First-principles data

Te2As2S (#166) (at 4 GPa) was studied in r2SCAN+D3(BJ) (remark: without LO-TO splitting), where its highest-frequency Γ mode without LO–TO splitting equals 241 cm⁻¹.
La2AgCu (#38) was studied in PBEsol, where its bulk modulus equals 53 GPa.